rhombohedral Ca₂Pd₆Cd₁₁ (R3̄m, #166) was studied in DFT-r2SCAN, where its volumetric mass density equals 8.44 g/cc, its E_coh equals 2.52 eV/atom and its N(E_F) equals 0.54 per eV per atom.

rhombohedral AlU₃O₆(OH)₆ (R3̄, #148) was studied in DFT-r2SCAN, where its largest atom-resolved magnetic moment equals 0.86 μB, its magnetization equals 0.00 T and its lowest energy among non-FM spin configurations, referenced to FM equals -8 meV per magnetic atom.

Within r2SCAN+rVV10, rhombohedral MgV₂N₄ (R3̄m, #166) is found to have an average volume per atom of 12 Å3/atom.

orthorhombic BaZrTeSe₂ (Pnma, #62) was studied in r2SCAN+D3, where its average volume per atom equals 30 Å3/atom.